Simulation summary

Co on Pt's site in free-standing monolayer 1T-PtSe2 by r2SCAN+rVV10 (remark: not checked against measurements) => formation energy when neutral (from hcp Co and fcc Pt) 0.94 eV
the reaction CH3CHCHC* → CH2CHCHC* + H* on Si-terminated C49-TiSi2(021) (axes a < c < b) by RPBE//rev-vdW-DF2 => Ea from the adsorbed reactant 1.35 eV
diamond cubic Si in Fd3̄m, no. 227, carbon at a substitutional site adjacent to tin at a substitutional site (C_Si–Sn_Si), lowest-energy configuration for each charge state by HSE06 hybrid DFT => lowest eigenvalue of the elastic dipole tensor in charge state 0 (positive for lattice expansion) -8.5 eV, intermediate eigenvalue of the elastic dipole tensor in charge state 0 (positive for lattice expansion) -8.5 eV, P1 in the 0 charge state (elastic dipole principal values ordered P1 ≥ P2 ≥ P3, positive for dilatation of the crystal) -6.4 eV
the reaction MoH(NH2)Cp2* + H* → Mo(NH2)Cp2* + H2* on Mo/N-terminated β-Mo2N(001) by harmonic transition-state theory on r2SCAN+rVV10//rev-vdW-DF2 (remark: the same calculation in rev-vdW-DF2 missed its lab check on barriers; further bonds break past the saddle) => log10(kf/s⁻¹) at 200 °C, per site at unit coverages -0.6, log10(kf/s⁻¹) at 300 °C, per site at unit coverages 1.9, log10(kf/s⁻¹) at 400 °C, per site at unit coverages 3.7, log10(k_rev/s⁻¹) at 300 °C, per site at unit coverages 6.6
MoCl on Si-terminated Mo₅Si₃(110) by optB88-vdW//rev-vdW-DF2 (remark: the same calculation in rev-vdW-DF2 missed its lab check) => formation energy relative to Mo(s), HCl(g) and H₂(g) -0.68 eV
amorphous indium gallium oxide with an atomic In:Ga ratio of 3:1, In atom (bonded to 5 O; to 6 O without the defect; 3.69 Å from the defect) at an O vacancy (charge 0; the missing O was bonded to 2 In and 1 Ga; nearest metals Ga at 1.6 Å, In at 2.2 Å, In at 2.6 Å, Ga at 3.0 Å and In at 3.6 Å) by HSE06 on r2SCAN geometries (remark: such values missed their lab check, which had only other elements; a learned potential made the glass) => QCC C_Q for In-115 308 MHz
In-Ga-Zn oxide (amorphous, 4:2:3 metal atomic ratio), O atom (neighbours Zn at 1.89 Å (which has 4 O), Zn at 2.02 Å (4 O), In at 2.04 Å (5 O), Zn at 2.14 Å (4 O)), non-defective cell, melt-quench realization 4, spectrum broadened by 1 eV, photon energies calibrated using the experimental ZnO peak by LAK with a full core hole on r2SCAN geometries (remark: not checked against measurements; a learned potential made the glass) => σ_peak (O K-edge absorption, 1st of 3 peaks) 0.81 Mb, oxygen K-edge photoabsorption cross section at peak 2 of 3 0.88 Mb, O K-edge absorption cross section at the 3rd of 3 peaks 0.56 Mb
gaseous MnH(CO), name: carbonylhydridomanganese by B2GP-PLYP-D3(BJ)//ωB97X-D3(BJ) (remark: not checked against measurements; spin-contaminated) => vertical ionization potential 6.98 eV, adiabatic ionization energy 6.40 eV, vertical electron affinity (VEA) 0.49 eV, EA (adiabatic) 0.56 eV, negative-ion vertical detachment energy 0.55 eV
dissociation of adsorbed ZnF into adsorbed Zn and F on Mo(110) by RPBE//rev-vdW-DF2 (remark: the saddle is mainly another motion than the bond's breaking) => Ea from the adsorbed reactant 0.05 eV
non-crystalline Al₂O₃ with 7.2 surface OH groups per square nanometer, reaction O-H* + CoCp2 → O-Co(C5H5)* + CpH (CoCp2 = bis(cyclopentadienyl)cobalt), lateral cell area 1.11 nm², under 10 Pa of gas by transition-state theory on HSE06-D3(BJ)//r2SCAN+rVV10 (remark: r2SCAN+rVV10 missed its lab check on sticking probabilities; a spin crossing wasn't calculated; its electronic state is in doubt; one patch of a glass that a learned potential made; the slab has a lower form) => log10(net TOF / s⁻¹) at 150 °C, without competing reactions -5.5, log10(net TOF / s⁻¹) at 250 °C, without competing reactions -4.5, log10(net TOF / s⁻¹) at 350 °C, without competing reactions -3.8, log10(net TOF / s⁻¹) at 450 °C, without competing reactions -3.3
α-quartz SiO₂(0001) slab with a geminal hydroxyl coverage of 9.7 OH/nm², ordered monolayer of the silanetriol C12H12O3Si (O-H* + R-Si(OH)3 → O-Si(OH)2R* + H2O, R = biphenyl-4-yl), Γ = 3.25 molecules nm⁻², 2/cell by rev-vdW-DF2 (remark: not checked against measurements; the silanes aren't cross-linked) => reaction energy per molecule relative to the uncoated surface and gas-phase molecules (negative = favorable) -1.03 eV, areal reaction energy ΔE/A (uncoated surface and gas as reference, ΔE < 0 favorable) -3.3 eV/nm²
gaseous AsH(NMe2)⁻, anion of: (dimethylamido)hydridoarsenic by ωB97M-V//ωB97X-D3(BJ) => spin multiplicity of the ground state 1
P21/c ZrO₂ co-doped with 6.25% Ga and 6.25% Sc on the cation sublattice, charge-compensated by vacancies on 3.12% of O sites, zero stress, one Zr₂₈Ga₂Sc₂O₆₂ special quasirandom structure (SQS) by HSE06 hybrid DFT (remark: not checked against measurements) => shortest edge length of the pseudo-cubic unit cell 5.157 Å, middle pseudocubic lattice parameter 5.165 Å, pseudocubic long-axis length 5.305 Å
the gas-phase dissociation GeMe3(NHMe) → GeMe2(NHMe) + CH3 by PBE0-D3(BJ)//ωB97X-D3(BJ) (remark: not checked against measurements) => BDE at 0 K 3.19 eV
cyclo[C(CHCH₂)CHCHCHCH]* → cyclo[C(CHCH)CHCHCHCH]* + H* on Ru(0001) by harmonic transition-state theory on rev-vdW-DF2 (remark: this method missed its lab check on barriers) => log10(k1/s⁻¹), forward step, T = 200 °C 9.7, log10(k1/s⁻¹), forward step, T = 300 °C 10.3, log10(k1/s⁻¹), forward step, T = 400 °C 10.7, log10(k_rev/s⁻¹) at 300 °C, per site at unit coverages 7.7
the first transition state in the aqueous cleavage of the In-O bond of [In(OH)3-OSi(OH)3]⁻ (a cluster model of a silicate of In) by F⁻, 3 further explicit waters, etchant at 1 mol/L, a path on which the metal first binds the new group; at this point: In-F forms by ωB97M-V/SMD//B3LYP-D4 (remark: continuum solvation is poor at so high a charge) => In-O Wiberg bond order (bond to the leaving group) 0.49, IAO-derived charge of the indium center 1.56 e, IAO atomic charge on the departing O atom -1.08 e, Wiberg index for the partially formed In-F bond 0.12
gas-phase dissociative electron attachment e⁻ + Y(EtCp)3 → Y(EtCp)2⁻ + EtCp by r2SCAN-D4//ωB97X-D3(BJ) (remark: not checked against measurements) => thermochemical threshold at 0 K 3.36 eV
reaction InOI(g) + e⁻ → InI⁻(g) + O(g) by CCSD(T)//ωB97X-D3(BJ) (remark: not checked against measurements) => thermochemical threshold at 0 K 1.73 eV
gas-phase dissociative ionization e⁻ + Nb(OMe) → Nb + OCH3⁺ (rearranged) + 2 e⁻ by CCSD(T)//ωB97X-D3(BJ) (remark: not checked against measurements) => thermochemical threshold at 0 K 11.46 eV
In-Ga-Zn oxide (amorphous, 1:2:1 metal atomic ratio), O atom (bonded to 1 In, 1 Ga and 1 Zn; 2.84 Å from the defect) at an O vacancy (charge +2; the missing O was bonded to 3 Ga; nearest metals Ga at 2.5 Å, Ga at 2.6 Å, Ga at 2.8 Å, Zn at 3.5 Å and Ga at 3.6 Å) by r2SCAN meta-GGA (remark: such values missed their lab check; a learned potential made the glass; includes a lasting rearrangement of the glass) => C_Q(¹⁷O) -4.54 MHz, EFG tensor asymmetry 0.74
one Ga atom on free-standing monolayer 1T-HfS2 with two S vacancies, one in each face and as close as they can be, where it lands, in a periodic sheet of 46 atoms by HSE06+rVV10 on r2SCAN+rVV10 geometries (remark: the spin state depends on the k-mesh) => top filled electronic level, measured from the vacuum level on the side where the atom sits -4.97 eV, ε_LUMO relative to E_vac on the atom's side -4.69 eV
Si₂N₂O in the amorphous state, one H2O molecule, most favorable site in one cell, center to nearest glass atom 2.35 Å before insertion, shortest contact after insertion 1.79 Å for H–O, no thermal motion by r2SCAN+rVV10 (remark: a learned potential made the glass; for the intact gas, which may also react with the glass) => atoms-in-molecules (AIM) net molecular charge -0.04 e, largest bond distance within the molecule 0.987 Å, largest atomic displacement u_max (glass atoms only) 0.25 Å, energy cost of deforming the glass 0.67 eV
Al₃Sc in Pm3̄m, no. 221, substrate-free layer, 0.71 nm thick, parallel to the (111) plane, thickness: 3 atomic layers, top-side adsorbate: ordered Cl at 3.5 atoms/nm², temperature: 300 K, transport direction: [12̄1] by r2SCAN meta-GGA (remark: not checked against measurements) => G_ball/W (ΔEF = -0.2 eV) 3.05 G₀/nm, G_ball/W (ΔEF = -0.1 eV) 2.39 G₀/nm, G_ball/W (ΔEF = +0.1 eV) 3.38 G₀/nm, G_ball/W (ΔEF = +0.2 eV) 3.52 G₀/nm
non-crystalline SiCN hydrogenated to 39 at.% H (cell formula Si₃₆N₂₂C₂₈H₅₄), reaction Si-C + H2S → Si-SH + H-C of one molecule with one Si-C bond, attack at the Si of one SiN1C3 unit, 1.9 Å bond taken as typical, leaving C attached to 1 H and 3 Si at 104°, 110° and 121° to this bond by transition-state theory on r2SCAN+rVV10 (remark: not checked against measurements; the glass is a bond-switching model; may be several orders of magnitude too high; no tunnelling or back reaction) => log10 of the rate constant in s⁻¹ from the pre-reaction complex at 25 °C -19.1, reaction rate per bond at 25 °C in equilibrium with a gas reservoir at 1 bar (log10 of the value in s⁻¹) -44.6